Compound	Case	Method	Remark	Result
clean ruthenium (0001) surface	reaction C7H18NSi* → CH2* + C6H16NSi* at a full inhibitor layer of (diethylamino)trimethylsilane (bound by SiMe3(NEt2) → SiC7H18N* + ½ H2; 1.9 per nm²), slab cell with a surface area of 1.57 nm²	transition-state theory on rev-vdW-DF2//r2SCAN+rVV10	r2SCAN+rVV10 missed its lab check on layers' densities and losses; the products may lie far above their lowest places; with estimated vibrations	common logarithm of the rate coefficient for the reverse process (per second) at 250 °C 9.3
clean tungsten (110) surface	reaction HfCl4 → HfCl3* + Cl* at a full inhibitor layer of CF3C2H4SH (bound by CF3C2H4SH → C3H4SF3* + ½ H2; 6.1 per nm²), 1.48 nm² surface unit cell, gas-phase pressure of 10 Pa	transition-state theory on optB88-vdW//r2SCAN+rVV10	not checked against measurements; a higher saddle may lie on the way; a product has no bond to the surface, and might desorb; an inhibitor lifts off the surface, over an unknown barrier; from a constrained structure, not a true saddle; includes a rearrangement of the surface; the inhibitors move aside, over an unknown barrier; the top may be a constrained point on the way into the layer; with estimated vibrations	common logarithm of the rate coefficient for the reverse process (per second) at 250 °C -11.5
bare TiN(100) slab	reaction MoO2Cl2 → MoO2Cl* + Cl* at a full inhibitor layer of 1,2-ethanedithiol (bound by ethanedithiol → C2H5S2* + ½ H2; 3.4 per nm²), less one molecule per cell,, 1.78 nm² surface unit cell, gas-phase pressure of 10 Pa	transition-state theory on optB88-vdW//r2SCAN+rVV10	not checked against measurements; an unconfirmed saddle; other bonds change too; the reference layer relaxed to a lower form; with estimated vibrations	common logarithm of the rate coefficient for the reverse process (per second) at 400 °C 3.1
clean amorphous Al₂O₃	reaction Ru(tmm)(CO)3 → Ru(tmm)(CO)2* + CO (Ru(tmm)(CO)3 = tricarbonyl(trimethylenemethane)ruthenium), 1.11 nm² surface unit cell, gas-phase pressure of 10 Pa	transition-state theory on ωB97M-V//r2SCAN+rVV10	r2SCAN+rVV10 missed its lab check on sticking probabilities; one patch of a glass that a learned potential made	common logarithm of the rate coefficient for the reverse process (per second) at 250 °C 12.9; base-10 logarithm of the reactive sticking coefficient, 250 °C -2.6
bare Cu(111)	reaction CCTBA → Co2(CO)5(C6H10)* + CO* (CCTBA = dicobalt hexacarbonyl tert-butylacetylene) at a full inhibitor layer of aniline (bound by aniline → C6H6N* + ½ H2; 5.4 per nm²), less one molecule per cell,, 1.48 nm² cell, gas at 10 Pa	transition-state theory on optB88-vdW//r2SCAN+rVV10	not checked against measurements; a higher saddle may lie on the way; a product has no bond to the surface, and might desorb; a surface atom is drawn up, over an unknown barrier; an unconfirmed saddle; with estimated vibrations	common logarithm of the rate coefficient for the reverse process (per second) at 250 °C 2.5
amorphous HfO2 with 6.7 OH per nm²	reaction [C2H5O]* + Hf(NEtMe)4 → NEtMe* + [C2H5O]Hf(NEtMe)3 (Hf(NEtMe)4 = tetrakis(ethylmethylamido)hafnium) at a full inhibitor layer of ethanol (bound by EtOH + OH* → C2H5O* + H2O; 5.9 per nm²), 1.19 nm² cell, gas at 10 Pa	transition-state theory on rev-vdW-DF2//r2SCAN+rVV10	not checked against measurements; from a constrained structure, not a true saddle; one patch of a glass that a learned potential made; with estimated vibrations	common logarithm of the rate coefficient for the reverse process (per second) at 250 °C -9.8; base-10 logarithm of the reactive sticking coefficient, 250 °C -33.4
w-CoO(0001) with a bridging OH density of 5.7 × 10¹⁴ cm⁻² (Co native oxide model)	reaction C3H9OSi* + H2 → C3H10OSi + H* at a full inhibitor layer of (dimethylamino)trimethylsilane (bound by SiMe3(NMe2) + H* → SiC3H9* + C2H7N; 2.8 per nm²), 1.40 nm² surface unit cell, gas-phase pressure of 10 Pa	transition-state theory on optB88-vdW//r2SCAN+rVV10	r2SCAN+rVV10 missed its lab check on layers' densities and losses; this method nearly closes the oxide's gap	common logarithm of the rate coefficient for the reverse process (per second) at 250 °C 11.8; E_A (Arrhenius) for volatile product desorption at 250 °C 1.03 eV; log10(k_des/s⁻¹) of the gaseous product at 250 °C 8.3; base-10 logarithm of the reactive sticking coefficient, 250 °C -12.1
clean molybdenum (110) surface	reaction MoF6 → MoF5* + F* at a full inhibitor layer of butanal (bound by butanal → C4H7O* + ½ H2; 5.9 per nm²), 1.54 nm² surface unit cell, gas-phase pressure of 10 Pa	transition-state theory on r2SCAN+rVV10	not checked against measurements; each molecule is taken to wait as the bound ion; from a constrained structure, not a true saddle; the inhibitors move aside, over an unknown barrier; the top may be a constrained point on the way into the layer; with estimated vibrations	common logarithm of the rate coefficient for the reverse process (per second) at 400 °C 0.2
bare cubic TaN(100), distorted	reaction Ta(NMe2)5 → Ta(NMe2)4* + NMe2* (Ta(NMe2)5 = pentakis(dimethylamido)tantalum) at a full inhibitor layer of bis(dimethylamino)dimethylsilane (bound by SiMe2(NMe2)2 → SiC4H12N* + C2H6N*; 1.3 per nm²), 1.54 nm² cell, gas at 10 Pa	transition-state theory on rev-vdW-DF2//r2SCAN+rVV10	not checked against measurements; a product has no bond to the surface, and might desorb; from a constrained structure, not a true saddle; its electronic state is in doubt; the ideal slab's distortion is peculiar to this cell; with estimated vibrations	common logarithm of the rate coefficient for the reverse process (per second) at 250 °C 4.0